Formula & Symmetry & System & Method & Remark & Result \\
\hline
a-Ga$_{2}$O$_{3}$ & - & O atom (bonded to 3 Ga at 1.83 to 1.88 Å), undefected host, quenched structure no. 4 & r2SCAN meta-GGA & such values missed their lab check; a learned potential made the glass & quadrupole coupling C_Q of ¹⁷O 6.26 MHz; field-gradient asymmetry η 0.31 \\
Nb & Im-3m & in tension along [110], other stresses relaxed & r2SCAN meta-GGA & - & Young's modulus (at small strain) 41 GPa \\
SiOCH, modeled as methylated amorphous SiO$_{2}$ with 2.8 Si-CH$_{3}$ and 1.4 OH per nm² & - & HfCl4 adsorbed on a full inhibitor layer of bis(dimethylamino)dimethylsilane (bound by SiMe2(NMe2)2 + H* → SiC4H12N* + C2H7N; 0.7 per nm²), surface cell area 1.45 nm² & transition-state theory on optB88-vdW//r²SCAN+rVV10 & not checked against measurements; one patch of a glass that a learned potential made; the slab may have a lower form; with estimated vibrations & Arrhenius activation energy of molecular desorption (250 °C) 0.54 eV; log10 of the rate constant of molecular desorption in s⁻¹ (150 °C) 10.0; log10 of the rate constant of molecular desorption in s⁻¹ (250 °C) 11.3; log10 of the rate constant of molecular desorption in s⁻¹ (350 °C) 12.1 \\
amorphous ternary oxide containing gallium and zinc in a mole ratio of 2 to 1 & - & Ga atom (bonded to 5 O; 3.85 Å from the defect) at interstitial H (charge +1; as a hydroxyl; nearest metals Ga at 2.2 Å, Ga at 2.3 Å, Ga at 2.6 Å, Ga at 2.8 Å and Ga at 3.4 Å) & r2SCAN meta-GGA & not checked against measurements; a learned potential made the glass; without the cell's charged background, about 0.2 eV higher per unit of positive charge; with the core hole its sign may differ & initial-state Ga 1s binding-energy shift (relative to its element's mean in the defect-free film) -0.45 eV; initial-state Ga 1s binding-energy shift (relative to the same atom without the defect) -0.03 eV \\
polar orthorhombic (Pca21) HfO$_{2}$ with Y on 3.12% of the cation sites and Nb on 3.12% of the cation sites & - & unstressed, disorder represented by a single Hf$_{30}$YNbO$_{64}$ quasirandom cell & r2SCAN meta-GGA & not checked against measurements & mean optical permittivity 4.75 \\
cubic Mo & Im-3m & Mn impurity on the (110) surface, Mn atom adsorbed at the step, Mn–Mn spacing 8.1 Å along it, steps running along [1-11] between 11.5 Å terraces on non-reconstructed vicinal (5 4 -1) & DFT (PBEsol) & converged only to about 0.04 eV & change in the work function from the clean surface's -0.07 eV \\
gas-phase dissociation MoO(acac) → MoO + acac & - & acac: acetylacetonato & B2GP-PLYP-D3(BJ)//ωB97X-D3(BJ) & not checked against measurements; a ground state's spin is unsure & bond dissociation energy at 0 K 5.34 eV \\
β-Si$_{3}$N$_{4}$(0001) with surface densities of 6.0 nm⁻² for NH$_{2}$ and 6.0 nm⁻² for NH & - & band of the antisymmetric N-H stretch of hydrogen-bonded NH2 bonded to Si (the lower in wavenumber of 2 such; 3 modes per cell) at the reacting site after the step N-MoF5* + N2H4 → N-MoF4(NHNH2)* + HF (earlier: MoF6 binds at N-H and loses F as HF; one surface proton had also moved), 1.5 nm² surface cell & DFT (PBEsol) & such values missed their lab check in r2SCAN+rVV10; the product may have lower forms & harmonic wavenumber (intensity-weighted mean) 3447 cm-1 \\
the gas-phase reaction Rh(EtCp)(chd) → Rh(cyclo[CH2CHCHCHCHCH])(EtCp) + H & - & chd: 1,3-cyclohexadiene & RPBE//PBE0-D3(BJ) & not checked against measurements & reaction enthalpy at 298 K 312.3 kJ/mol \\
gas-phase dissociation AlMe2F → AlMeF + CH3 & - & - & CCSD(T)//ωB97X-D3(BJ) & not checked against measurements & bond dissociation energy at 0 K 3.56 eV \\
HfO2 on GaN(0001) & - & model's 11 O atoms bonded to two Hf and one Ga in the amorphous HfO2 in a stack & PBEsol on HSE06 geometries & atoms' shifts narrowly missed their lab check; one small model of the interface & mean initial-state O 1s binding-energy shift (relative to the mean line inside the amorphous HfO2) 0.21 eV; lowest initial-state O 1s binding-energy shift (relative to the mean line inside the amorphous HfO2) -0.37 eV; highest initial-state O 1s binding-energy shift (relative to the mean line inside the amorphous HfO2) 0.61 eV \\
V_O in a-In-Ga-O (In:Ga = 3:1) & - & mean value over the sites & HISS & a learned potential made the glass; leaves out levels buried in the valence band, so may be too shallow; some of its traps are shallow in r2SCAN, and may ionise in a larger cell & filled Kohn-Sham defect level relative to the conduction band minimum (charge 0) -1.45 eV \\
rock salt AlN with Zn on 12.5% of the cation sites and Si on 12.5% of the cation sites & - & stress-free, one quasi-random Al36Zn6Si6N48 cell & r²SCAN+rVV10 & - & effective coordination number of Al 5.9; mean bond length of Al 2.020 Å; effective coordination number of Si 5.9; mean bond length of Si 1.935 Å; effective coordination number of Zn 5.9; mean bond length of Zn 2.112 Å \\
cubic Pt & Fm-3m & freestanding 3.05 nm thick membrane with (110) surface orientation, made, d = 22 ML, current parallel to [1-10], T = 300 K & RPBE on rescaled PBEsol geometries & not checked against measurements & ballistic conductance per width 73.2 G₀/nm; ballistic conductance per cross-sectional area 1.83 ×10¹⁵ S/m²; ratio to the bulk's ballistic conductance per area 0.909; ratio to the bulk's conductivity (at the same constant relaxation time) 0.752 \\
B4 ZnO & - & substitutional Sn on the Zn site, charge +1, spin 1/2, about C3v symmetry, nucleus: O with 4 Zn at 1.96 to 1.99 Å, 3.79 Å from the atom with the most spin, mean of 9 alike & HSE06 hybrid DFT & probably depends on the cell's size & isotropic ¹⁷O hyperfine coupling a -18.6 MHz; axial ¹⁷O hyperfine coupling b (A∥ = a + 2b) -0.82 MHz; quadrupole coupling eQVzz/h of ¹⁷O -0.37 MHz; field-gradient asymmetry η 0.18; net spin on the atom (in its Voronoi cell) 0.008 electrons; net s spin on the atom (in its PAW sphere) 0.002 electrons \\
gaseous Cr(acac)⁻ & - & septet, anion of: (acetylacetonato)chromium & B2GP-PLYP-D3(BJ)//ωB97X-D3(BJ) & the triplet is spin-contaminated, so the true gap may differ much & electronic energy of the triplet relative to the septet 0.33 eV \\
tetragonal LiRh$_{2}$Si$_{2}$ & P4/mbm & cell and coordinates from the r²SCAN meta-GGA & HSE06 + Boltzmann transport with a constant mean free path & the same calculation in r2SCAN missed its lab check; the mean Hall coefficient's sign depends on the scattering that is assumed & ordinary weak-field Hall coefficient at 295 K (negative if electron-like) (field along a) 1.68 ×10⁻¹⁰ m³/C; ordinary weak-field Hall coefficient at 295 K (negative if electron-like) (field along c) -2.98 ×10⁻¹⁰ m³/C; ordinary weak-field Hall coefficient at 295 K (negative if electron-like) (averaged over directions) 0.128 ×10⁻¹⁰ m³/C \\
amorphous In-Ga-Zn oxide (In:Ga:Zn = 1:1:2) & - & Zn atom (with a share of the trapped electrons; neighbours O at 1.93, 2.05 and 2.25 Å; nearest metal Ga at 2.41 Å; 4.02 Å from the defect) at interstitial H (charge -1; as a hydroxyl; nearest metals Zn at 2.3 Å, Zn at 2.3 Å, Ga at 2.5 Å, Ga at 2.8 Å and In at 3.0 Å) & LAK ΔSCF on r²SCAN geometries & not checked against measurements; a learned potential made the glass; metals trap two of the electrons, and in HSE06 such forms are almost never as stable as charge +1; without the cell's charged background, about 0.2 eV higher per unit of positive charge & core-level Zn 2p binding-energy shift (relative to its element's mean in the defect-free film) 0.28 eV \\
AlI$_{2}$ + H channel of gas-phase AlHI$_{2}$ dissociation & - & - & ωB97M-V//ωB97X-D3(BJ) & not checked against measurements & bond dissociation energy at 0 K 3.43 eV \\
c-In$_{2}$O$_{3}$ & - & substitutional F on the O site complexed with substitutional N on the O site, charge 0, C1 symmetry, local vibrational mode: the only one & r2SCAN meta-GGA & its lab check passed, but had no case like this & harmonic wavenumber 675 cm-1; harmonic wavenumber (¹⁵N in place of ¹⁴N at the defect's N) 657 cm-1 \\
substrate-free HfO$_{2}$ film with a thickness of 8 cation layers, cut parallel to the (110) plane of the polar Pca21 crystal & - & polar c axis, 1 O replaced with Cl (2 Cl per O) on each face of a 36 Å² surface cell & r²SCAN+rVV10 & not checked against measurements & surface energy (mean of both faces, relative to the crystal and free HCl and H2O at 0 K) 0.82 J/m2; energy relative to the bulk monoclinic (P21/c) phase and free HCl and H2O at 0 K 279.2 meV per cation; energy of the crystal that it was cut from relative to the bulk monoclinic (P21/c) phase 44.8 meV per cation; energy change from the bare film (per O replaced by 2 Cl, taking up HCl and giving off H2O, negative if favorable) -2.847 eV; magnitude of the difference between its faces' vacuum levels 0.00 eV; change in ionisation energy from the bare film (from the bulk band edge, mean of both faces) 2.65 eV \\
charge-compensated La/Sc co-doped polar orthorhombic Hf$_{0.5}$Zr$_{0.5}$O$_{2}$ (Pca2_1) with La on 3.12% and Sc on 3.12% of cation sites and vacancies on 1.56% of O sites & - & fully relaxed (zero stress), one Hf$_{15}$Zr$_{15}$LaScO$_{63}$ SQS realization, single ferroelectric domain, Voigt axes 1 ∥ long lattice vector and 3 ∥ P counted from fluorite & r2SCAN meta-GGA & not checked against measurements & piezoelectric constant e33 -1.36 C/m²; piezoelectric constant e31 -1.70 C/m²; piezoelectric constant e32 -1.73 C/m²; piezoelectric constant e15 -0.29 C/m²; piezoelectric constant e24 0.60 C/m² \\
melt-quenched amorphous InGaZnO$_{4}$ (quench rate 3 K/ps) & - & Ga atom (neighbours O at 1.83, 1.91, 1.91, 1.99 and 2.13 Å; H at 2.13 Å; nearest metal Ga at 2.89 Å; 2.13 Å from the defect) at interstitial H (charge 0; as H on metal; nearest metals In at 2.0 Å, Ga at 2.1 Å, Ga at 2.7 Å, Ga at 2.7 Å and In at 2.8 Å) & LAK on r²SCAN geometries & a learned potential made the glass; the structure isn't a minimum in HSE06; this form is never the stable one in HSE06 & net s spin on the atom (in its PAW sphere) -0.004 electrons; net p spin on the atom (in its PAW sphere) -0.005 electrons; net d spin on the atom (in its PAW sphere) 0.006 electrons \\
trigonal Ni$_{2}$Al$_{3}$ & P-3m1 & off-center substitutional O at the Ni site & r²SCAN + defect scattering theory & not checked against measurements; another form has nearly the same energy & residual resistivity in the dilute limit (averaged over directions) 23.4 μΩ cm per at.%; residual resistivity in the dilute limit (along a) 20.0 μΩ cm per at.%; residual resistivity in the dilute limit (along c) 30.2 μΩ cm per at.% \\
polar orthorhombic (Pca21) ZrO2 with Ti on 6.25% of the cation sites & - & (111) film at -2% biaxial strain, one quasi-random Zr30Ti2O64 cell, single domain, axis 1 the long one and 3 along the polarization as counted from fluorite & DFT-LDA & not checked against measurements & elastic constant C11 439 GPa; elastic constant C22 399 GPa; elastic constant C33 358 GPa; elastic constant C23 134 GPa; elastic constant C13 142 GPa; elastic constant C12 191 GPa \\
amorphous In-Ga-Zn oxide (In:Ga:Zn = 2:1:1) & - & O atom (bonded to 3 In at 2.00 to 2.11 Å), defect-free, quenched sample 5 & r2SCAN meta-GGA & such values missed their lab check; a learned potential made the glass & quadrupole coupling C_Q of ¹⁷O 4.74 MHz; field-gradient asymmetry η 0.53 \\
single Mo adatom at a close-packed step of fcc Co(100) & - & - & r²SCAN+rVV10 & this method missed its lab check on barriers; the adatom is metastable, as it's lower once it enters or rearranges the surface & hopping barrier on the upper terrace 0.395 eV; hopping barrier along the step's foot 0.330 eV; barrier for descending the step by a hop, from its upper edge 0.607 eV; Ehrlich-Schwoebel barrier by a hop (descent saddle less terrace saddle) 0.276 eV; barrier for descending the step by exchange, from its upper edge 0.402 eV; Ehrlich-Schwoebel barrier by exchange (descent saddle less terrace saddle) 0.071 eV \\
ZrN & Fm-3m & Ta on Zr's site, rich limits set by the pure elements or spontaneous vacancies, ignoring other compounds & optB86b-vdW on r²SCAN geometries & not checked against measurements & solution energy (Zr-rich, Ta from bulk Ta) 1.37 eV; solution energy (N-rich, Ta from bulk Ta) -1.45 eV \\
ZB InAs & - & substitutional B on the As site, BTE-RTA, T = 300 K, q = -2, n$_{def}$ = 1e20 cm⁻³, carrier-phonon scattering not included & HSE06 (partly with r²SCAN force constants) + T-matrix and Boltzmann transport & the same calculation in r2SCAN missed its lab check on dopants that give free carriers; the defect's scattering is probably a little low & phonon frequency (below which 50% of the heat is carried) 1.0 THz; phonon mean free path (below which 50% of the heat is carried) 470 nm \\
LiI-loss channel giving LiI⁻ in gas-phase DEA to (LiI)2 & - & - & ωB97M-V//ωB97X-D3(BJ) & not checked against measurements & thermochemical threshold energy at 0 K 1.30 eV \\
diamond-cubic Ge & Fd-3m & Pt on Ge's site, net spin 1 μB at charge +1 and 0 μB at charge 0 & HISS & the spin is unsure; from an extrapolated curve; such barriers missed their lab check, and real ones can be far lower & classical capture barrier from the configuration-coordinate curves (hole capture at charge 0) 0.00 eV \\
the gas-phase reaction MoO2Br2 + Si(OSiH3)3 → MoO2Br + SiBr(OSiH3)3 & - & second reactant: a molecular model of an E′ centre, which is a threefold Si with an unpaired electron; surface modeled: silica & CCSD(T)//ωB97X-D3(BJ) & not checked against measurements; the pair has a much lower bound form, so the molecule may stay on the site instead & reaction enthalpy at 298 K -77.9 kJ/mol \\